Q: What does HLE17 give for Cd$_{2}$GeTe$_{4}$ (I$\bar{4}$)?
A: The electron effective mass is 0.16 mₑ.

Q: What does DFT (r2SCAN) give for Al$_{4}$NP$_{2}$As (P$\bar{4}$m2)?
A: The electron effective mass is 0.24 mₑ.

Q: What does hybrid DFT (HSE06) give for LiZrIrSn (F-43m) (remark: doubtful)?
A: The electron effective mass is 5.23 mₑ.

Task: estimate the DFT (r2SCAN) result for Zn2SiO4 (Cmc21).
Answer: electron effective mass 0.29 mₑ